DFT results

With PBEsol, we obtain for Sn3Ge3S2Se2Te2 in No. 8 (remark: doubtful: the cell and its end members may not have kept one structure) an energy of mixing from Ge3SSeTe and Sn3SSeTe in the Cm structure of 19.29 meV/atom.